At the r2SCAN+rVV10 level, MoO2Br2 adsorbed on a full inhibitor layer of acetic acid (bound by AcOH → C2H3O* + O* + ½ H2; 3.9 per nm²), less one molecule per cell, on clean Mo(110) (A = 1.54 nm² per cell) shows a closest O···Mo contact, O of the molecule to Mo of the surface of 2.06 Å, a shortest molybdenum–oxygen distance, from the molecule to an inhibitor of 2.09 Å, a height of the precursor's Mo relative to the undisturbed layer's topmost non-H atom of -0.4 Å and a Bader net charge of the adsorbate of -0.79 e.